crystal & symmetry & case & theory & remark & result \\
\hline
(11-20)-oriented InMg₂ surface & P-62m & Mg termination above 3 In and, on the other side, 2 Mg termination above Mg & r²SCAN & - & mean surface excess energy per unit area 0.78 J/m2; mean direction-averaged surface stress (tensile positive) 1.3 N/m \\
(210)-oriented ZrSr₆O₈ surface & Fm-3m & O termination above Sr₄O₂, from the bulk band edges & r²SCAN & - & CBM depth below vacuum -0.1 eV \\
(11-20)-oriented Bi₃Ca₅O₁₂ surface & P-62m & Ca₂O₂ termination above O & r²SCAN & - & workfunction 3.2 eV \\
MoMgTeO₆ & P2₁2₁2 & point defect F_O, 4c site (0.22, 0.67, 0.11) & r²SCAN+rVV10 with HSE06 band edges & - & emission linewidth at room temperature for hole capture by the 0 charge state 0.64 eV \\
o-HfO₂ & Pca2₁ & (Al_Hf + Ta_Hf) complex & PBE0 & some electrons of Al_Hf–Ta_Hf(-5) may be the host's own; Al_Hf–Ta_Hf(-5) may not be converged; some electrons of Al_Hf–Ta_Hf(-6) may be the host's own; Al_Hf–Ta_Hf(-6) may not be converged & transition level (5-/6-) above Ev 6.12 eV \\
Na₂LiN₃H₆ & P4₂/m & point defect Tb_Na, crystallographic site 2a located at 0, 0, 0 & DD-RSH-CAM & further charges may be stable; 4f levels left out & double donor level (2+/1+) above Ev 6.08 eV; double donor level (2+/1+) below Ec 0.11 eV; donor level (1+/0) above Ev 6.17 eV; donor level (1+/0) below Ec 0.03 eV \\
(11-1)-oriented Al₂Ag₂Te₃S surface & C2 & AlTe termination above Te, from the bulk band edges & HSE06 & - & ionization energy 5.8 eV \\
rock-salt BaS & Fm-3m & Eu on Ba's site, in the growth that favours it most & r²SCAN+rVV10 with HSE06 band edges & further charges may be stable & ΔHf (EF = E_VBM + Eg/2) 0.15 eV \\
BeSe & P-3m1 & - & r²SCAN+rVV10 & - & overall nucleus-to-nucleus thickness of the 2D sheet 3.04 angstrom; single-layer strain on separation from the parent crystal 0.0 %; stacking period per layer in the parent crystal 6.41 angstrom; closest atomic contact between neighboring layers 3.98 angstrom \\
ZnCdTe₂ & P-4m2 & point defect F_Te & HSE06 & - & transition level (1+/1-) above Ev 1.19 eV; transition level (1+/1-) below Ec 0.63 eV \\
LaTaO4 & Cmc21 & N on O's site, site 4a at 0 0.47 0.39 & r²SCAN with HSE06 band edges & The perfect crystal gains by a distortion that a defect or a carrier set off in another calculation, so it is probably unstable at 0 K, and these numbers are for the undistorted form & number of singly occupied orbitals in the +3 charge state 0.00; number of singly occupied orbitals in the +2 charge state 1; number of singly occupied orbitals in the +1 charge state 0.00; number of singly occupied orbitals in the -1 charge state 0.00 \\
PtSi3P2 & P1 & Se on P's site, site 1a at 0.44 0.68 0.33 & r²SCAN with HSE06 band edges & further charges may be stable & donor level (1+/0) above Ev 1.01 eV; donor level (1+/0) below Ec 0.01 eV \\
(110)-oriented VPO₄F surface & C2/c & half a plane of V termination above O, from the bulk band edges & r²SCAN+U & - & ionization energy 8.5 eV \\
(10-11)-oriented μ-Fe₆Ta₇ surface & - & half a plane of Ta termination above Ta and Fe & r²SCAN & - & workfunction 4.0 eV \\
CuLaSi & P6₃/mmc & neutral point defect v_Cu, under copper-rich conditions & r²SCAN & - & unrelaxed formation energy E_f 1.35 eV; change in total magnetic moment 0.0 μ_B \\
HfZrS6 & Pm & - & r²SCAN+rVV10 & - & calculated single-layer band gap 1.45 eV; calculated monolayer direct band gap 1.47 eV; calculated Eg (monolayer, with SOC) 1.44 eV \\
Pb2(BO3)Br & P321 & N on O's site & r²SCAN with HSE06 band edges & - & zero-phonon line for electron capture in charge state 0 2.74 eV; Franck–Condon relaxation energy on electron trapping by the 0 charge state 0.96 eV; average phonon energy for electron capture in charge state 0 62 meV; classical CC-diagram barrier to nonradiative electron trapping by a defect of charge 0 0.82 eV; luminescence band maximum for radiative capture of an electron by the defect with charge 0 1.78 eV; luminescence band width at room temperature for capture of an electron by the defect with charge 0 0.63 eV \\
(001)-oriented CrSbSe₃ surface & Pnma & Se termination above Sb & r²SCAN+rVV10 & - & calculated electronic band gap of the surface 0.86 eV \\
Cd3BeTe4 & P-43m & interstitial Te, in the growth that favours it most & r²SCAN+rVV10 with HSE06 band edges & - & ΔHf (EF = E_VBM + Eg/2) 1.67 eV \\
infinite-layer CuSrO₂ & P4/mmm & migration of the oxygen vacancy, path: the easiest & r²SCAN on a learned potential's paths & - & migration barrier Em 0.97 eV \\
Ca₄As₃ & Pbam & point defect Te_As, at (x, y, z) = (0.14, 0.86, 0), Wyckoff 4g & r²SCAN+rVV10 with HSE06 band edges & further charges may be stable & number of singly occupied orbitals in the +1 charge state 0.00; number of singly occupied orbitals in the 0 charge state 1 \\
rocksalt CaO & Fm-3m & point defect Liᵢ, growth conditions most conducive to defect formation & r²SCAN with HSE06 band edges & - & ΔHf (EF = E_VBM + Eg/2) 0.79 eV \\
Mg₅BaAs₄ & P-3m1 & point defect K_Ba, growth conditions most conducive to defect formation & r²SCAN with HSE06 band edges & - & ΔHf (EF = E_VBM + Eg/2) -0.30 eV \\
(010)-oriented orthorhombic LiO₂ surface & - & O termination above Li, from the bulk band edges & HSE06 & - & CBM depth below vacuum 4.5 eV \\